Simulation summary

HSE predicts that a (001) slab of clausthalite (lead(II) selenide) (t_film = 6.2 Å) has an ionization potential of 4.85 eV.